In the lab, bulk Al2S3 (P61) shows a band gap of 4.1 eV. When an Al<sub>2</sub>S<sub>3</sub>(10-10) slab (space group R-3c) (3.5 Å film) is calculated with DFT-PBEsol, the computed smallest valence-to-conduction band gap at the same k-point is 2.891 eV.
We ran rev-vdW-DF2 on an antimony substitutional on selenium (SbSe) in S<sub>3</sub>SeTaW (space group P3m1) (1 in 4) and found that its electronic density of states near the Fermi level (within about 0.4 eV) is 0.550 states/eV per atom.
In experiments on CdSe (wurtzite, P63mc), the ionisation energy is 6.62 eV (photothreshold). We ran HSE06@PBE on the (10-10) surface of wurtzite CdSe (space group P63mc) (11.2 Å film) and found that its ionization energy is 6.22 eV.
When ZrSnHf2Si4O16 (space group Immm) is calculated with DFT (LDA), the computed largest gap near E<sub>F</sub> is 1.977 eV and the computed E<sub>LUMO</sub> − E<sub>HOMO</sub> is 1.977 eV.
When a sheet of Se<sub>8</sub>TiZr<sub>3</sub> (space group Pmm2) (2 layers) is calculated with PBE+D3(BJ), the energy of cleavage is 0.44 J/m^2.
When a neutral sulfur vacancy (VS) in CaS (space group R-3m) (under +1.2% of biaxial strain in the (111) plane, 32-atom cell, Ca-rich) is calculated with DFT-PBEsol (remark: doubtful: it includes the strain energy of another functional's geometry), the formation energy is 0.50 eV.
When a Cd<sub>2</sub>SSe(11-20) slab (space group P3m1) (6.3 Å film) is calculated with HSE06@PBE, the computed band gap E<sub>g</sub> is 2.74 eV.
As measured, the (001) surface of MgO (Fm-3m) has a surface energy of 1.2 J/m² (rock-salt, (001) face). When a MgO(001) slab (8.4 Å film) is calculated with DFT-PBEsol, the surface formation energy is 1.01 J/m^2.